{"compound": "α′-Ag3In(111)", "space_group": "Pm-3m", "system": "9.6 Å slab", "method": "LDA", "remark": "doubtful", "electronic density of states near the Fermi level (within about 0.2 eV) [states/eV per atom]": 0.404}
{"compound": "trigonal InGaAlAs3(11-20)", "space_group": "P3m1", "system": "6.2 Å slab", "method": "PBE+D3(BJ)", "electron affinity χ [eV]": 4.74}
{"compound": "trigonal ordered Ga0.5Al0.5As", "space_group": "P3m1", "system": "Sn_Al, 1-in-9 doping, with -0.8% equibiaxial strain parallel to (0001)", "method": "WC", "computed largest energy gap near the Fermi level [eV]": 0.741, "computed E_LUMO − E_HOMO [eV]": 0.000}
{"compound": "monoclinic ordered Sn1.5GeSi0.5N4", "space_group": "Pm", "system": "V_Sn⁰ (site 1 of 3), pure-element reservoirs, 28-atom supercell", "method": "r2SCAN+rVV10", "remark": "doubtful: it includes the strain energy of another functional's geometry", "E_form [eV]": 8.06}
{"compound": "α-BFO", "observed": "BiFeO3 (perovskite): saturation moment per atom = 0.01 μB (in a saturating field, 5 K, weak ferromagnetism of canted antiferromagnet, epitaxial film, SQUID magnetometry)", "method": "HSEsol", "remark": "not the ground state", "total magnetic moment per atom [Bohr magnetons per atom]": 1.00}
{"compound": "cubic YPtSb (yttrium platinum antimonide)", "space_group": "F-43m", "system": "Y_i⁰, 48 atoms/cell", "method": "r²SCAN", "remark": "doubtful: the moment doesn't fit the electron count, so bands are partly filled on this k-mesh", "total spin moment per cell [μ_B]": 1.664, "maximum atom-resolved spin moment [μ_B]": 0.305}
{"compound": "orthorhombic PbSnS2", "space_group": "Amm2", "observed": "PbSnS2 (teallite, Pnma): density = 6.48 g/cm³ (from X-ray cell)", "method": "r²SCAN", "lattice parameter along the a axis [Å]": 4.168, "b [Å]": 4.130, "c-axis length [Å]": 11.85, "mass density [g cm⁻³]": 6.348, "avg. NN distance rNN [Å]": 2.632, "smallest interatomic separation [Å]": 2.529}
{"compound": "monoclinic LuNbSe6", "space_group": "Pm", "system": "two-dimensional structure, 1L nanosheet", "method": "WC", "computed energy gap [eV]": 0.00}
{"compound": "trigonal ordered Mg0.5Cd0.5S(11-20)", "space_group": "P3m1", "system": "8.2 Å slab", "method": "GGA-PBE", "surface formation energy [J/m²]": 0.41}
{"compound": "face-centered cubic cobalt metal(110)", "system": "6.2 Å slab", "method": "r2SCAN+rVV10", "electronic density of states near the Fermi level (within about 0.2 eV) [states/eV per atom]": 0.942, "spin polarization near EF [%]": -71.93, "maximum atom-resolved spin moment [μ_B]": 2.064}
{"compound": "Bi2Te3", "space_group": "R-3m", "system": "sheet, 2 layers", "method": "LDA", "effective mass of electrons [m₀]": 0.08}
{"compound": "trigonal GeSSe", "space_group": "P3m1", "system": "two-dimensional structure, layer count 3", "method": "HSE", "remark": "doubtful: the step to a band edge, which was taken from another method's bands, may not hold here", "electron affinity χ [eV]": 5.35}
{"compound": "ZB gallium(III) arsenide(110)", "system": "16.3 Å slab", "observed": "electron affinity = 4.07 eV (single crystal, (110) face, photoelectric threshold minus gap)", "method": "PBEsol+D3(BJ)+SOC", "electron affinity χ [eV]": 4.22}
{"compound": "rhombohedral Si2CGe", "space_group": "R3m", "system": "(0001) biaxial strain ε∥ = +0.5%, ordered-cell indexing", "method": "GGA-PBE", "lattice parameter along the a axis [Å]": 3.476, "c-axis length [Å]": 17.81}
{"compound": "trigonal GaAl5P3As3", "space_group": "P3m1", "system": "Zn_Al (site 3 of 5), substituted fraction x = 1/20", "method": "r²SCAN", "ΔE_sub [eV]": 1.42}
{"compound": "tetragonal TaRuCoAl", "space_group": "P4mm", "method": "revPBE", "remark": "doubtful: it includes the strain energy of another functional's geometry", "formation energy per atom [eV/atom]": -0.49}
{"compound": "orthorhombic HfSiO4 (hafnium orthosilicate)", "space_group": "Cmmm", "observed": "HfSiO4 (amorphous): band gap = 6.0 eV", "method": "HSE06@PBE", "computed energy gap [eV]": 3.66}
{"compound": "monoclinic ordered TiSnS3.5Se0.5", "space_group": "Cm", "system": "two-dimensional structure, layer count 2", "method": "LDA", "electronic density of states near the Fermi level (within about 0.2 eV) [states/eV per atom]": 0.191}
{"compound": "HfSSe", "space_group": "P21/m", "system": "neutral Se-on-S antisite, 24-atom cell", "method": "r2SCAN+D3(BJ)", "mean radial shift ⟨Δr⟩ of the defect's first neighbours (negative if inward) [Å]": 0.021, "max. displacement of host atoms [Å]": 0.024}
{"compound": "luzonite-type In0.25Ga0.75P", "method": "LDA", "mean atomic volume [Å3/atom]": 20.9}
{"compound": "orthorhombic Zn2SiO4 (zinc orthosilicate)", "space_group": "Pbam", "system": "(010) surface plane, 4.7 Å slab", "method": "GGA-PBE", "ionization potential [eV]": 5.20}
{"compound": "trigonal ordered Cd0.5Zn0.5O", "space_group": "P3m1", "method": "GGA-PBEsol", "remark": "doubtful", "C44 [GPa]": 17.89, "Poisson's ratio νH in the Hill approximation": 0.403, "polycrystalline longitudinal sound velocity [km s⁻¹]": 4.862, "transverse acoustic velocity vT in polycrystalline form [km s⁻¹]": 1.957, "Debye temperature ΘD from the average sound velocity [K]": 275.1}
{"compound": "LiI", "space_group": "P63mc", "system": "(10-10) surface, 7.9 Å film", "method": "PET-MAD-S 1.6+D3(BJ) (machine-learned potential)", "surface formation energy [J/m²]": 0.22}
{"compound": "tetragonal ordered K0.5Na0.5H", "space_group": "P4/mmm", "method": "MS2", "remark": "doubtful: it includes the strain energy of another functional's geometry", "mixing enthalpy with respect to Fm-3m NaH and Fm-3m KH [meV atom⁻¹]": 61.10}